Calculated properties

DFT-PBEsol predicts that AlPtTa [F4̄3m, cubic] (-3.6% uniaxial strain along [110]) has an average volume per atom of 17.8 Å^3/atom. DFT-HSE06 predicts that rubidium hexafluoroiridate(V) (RbIrF₆) [R3̄m, rhombohedral] has a magnetization M of 0.25 μB/atom. rVV10 gives CdI2-type nickel dioxide (-1.6% uniaxial strain along [1-100]) (remark: doubtful: it relaxed to a cell whose proportions differ from the given one's by over 8%) a calculated band gap Eg of 0.62 eV. EAM (force field) predicts that Au₃Pt [C2/m, monoclinic] (+2.4% biaxial strain in the (001) plane, other dimensions held) has a strain energy Es of 22.04 meV per atom and a mean in-plane stress (negative in compression) of 7.037 GPa. DFT (LDA) predicts that Ga₂CS [I4̄2d, tetragonal] (-3.6% biaxial strain in the (100) plane) has a strain energy Es of 25.54 meV per atom and a mean in-plane stress (negative in compression) of -7.516 GPa. DFT-PBEsol predicts that Nb₂Ta₃TiN₆ [R32, rhombohedral] has a compression modulus of 343 GPa. DFT-HSE06 predicts that antiperovskite MgCo₃C (remark: doubtful) has an average volume per atom of 11.6 Å^3/atom. DFT-HSE06 predicts that ordered MgSe₀.₁₂₅S₀.₁₂₅Te₀.₇₅ [Pm, monoclinic] (+2% uniaxial strain along [010], other dimensions held) (remark: without LO-TO splitting) has a maximum zone-center phonon frequency (no LO-TO splitting) of 303 cm⁻¹. DFT-r2SCAN predicts that magnesium hexafluorotitanate (MgTiF₆) [Fm3̄m, cubic] (on the lattice of MgZrF6) has a lowest optical-branch frequency at the BZ center (negative for an imaginary mode) of 94.24 cm⁻¹, a mean electronic dielectric constant ε∞ of 2.081, a n∞ (orientational average) of 1.443 and a ne − no of 0.000. DFT-PBEsol gives cubic titanium trialuminide (+1% uniaxial strain along [110], other dimensions held) a DOS within ~0.2 eV of EF of 0.598 states/eV per atom, an average vF of 5.162 10⁵ m/s, a strain energy Es of 0.835 meV per atom and a longitudinal stress in uniaxial tension (+) or compression (−) of 2.088 GPa. DFT-r2SCAN predicts that HgGa7 [Fm-3m] has a compression modulus of 58 GPa. r²SCAN+D3(BJ)-ATM gives SnHgAg₂S₄ [I4̄2m, tetragonal] an average volume per atom of 24.4 Å^3/atom. EAM (force field) predicts that CuZrMg₂ [I4/mmm, tetragonal] has a lowest optical-branch frequency at the BZ center (negative for an imaginary mode) of 88.64 cm⁻¹. DFT-r2SCAN predicts that CoZn2Al6 [P-62m] has a DOS within ~0.2 eV of EF of 0.384 states/eV per atom. DFT-PBEsol predicts that LaRu2SiAs [I4mm] has a DOS within ~0.2 eV of EF of 0.449 states/eV per atom, a polycrystalline shear modulus in the Voigt-Reuss-Hill approximation of 84.88 GPa, a Hill-averaged Young's modulus of 211.9 GPa, a stiffness matrix element C11 of 269.1 GPa, a stiffness matrix element C12 of 118.2 GPa and a stiffness matrix element C13 of 84.08 GPa. DFT-HSE06 predicts that ZrRb₂Cl₂I₄ [C2/m, monoclinic] (+0.5% biaxial strain in the (001) plane) has an average volume per atom of 40.6 Å^3/atom.